Simulation summary

hexagonal ZrSiC2 [P6_3mc] by r2SCAN => effective mass of electrons 0.25 m₀
rhombohedral Si3H12GaN [R3m] by PBEsol+D3(BJ) => effective mass of electrons 1.18 m₀
trigonal Hg2Mg4S3Se3 [P3m1] by SOGGA (remark: doubtful) => mean electronic dielectric constant ε∞ 6.484, mean long-wavelength refractive index 2.546
cubic Li4MgZn3As4 [P-43m] by PET-MAD-S 1.6 (machine-learned potential) => formation energy -0.69 eV atom⁻¹
Ba2ErBiO6 [Fm-3m] by MACE-MPA-0 (machine-learned potential) => shear modulus (VRH average) 67.09 GPa, E_VRH 167.0 GPa, elastic stiffness constant C11 229.3 GPa, elastic stiffness constant C12 48.58 GPa, elastic stiffness constant C44 54.89 GPa, Poisson's ratio (Hill) 0.244
tetragonal Cr2Sn [I4/mmm] by mBEEF => formation energy 0.43 eV atom⁻¹
cubic AlTaO4 [F-43m], on the lattice of AlVO4 by GW (G₀W₀@HSE06) => calculated lowest direct bandgap 8.007 eV
KLi2Bi [Pmmn] by LDA => cell volume per atom 26.6 Å^3/atom
tetragonal Mg3ZnIn2 [P4/mmm] by HSE06 (remark: without LO-TO splitting) => highest Γ-point phonon frequency 197 cm^-1
orthorhombic BaSr2O3 [Cmcm] by HSE06 (remark: doubtful: it includes the strain energy of another functional's geometry) => excess enthalpy over a mechanical mixture of P63/mmc BaO and P63/mmc SrO 17.04 meV per atom
tetragonal Ag3Co [I4/mmm] by EAM (force field) (remark: not the ground state; without LO-TO splitting) => highest Γ-point phonon frequency 200 cm^-1
Li4Ag4SeS3 [Cm] by r2SCAN => cell volume per atom 18.3 Å^3/atom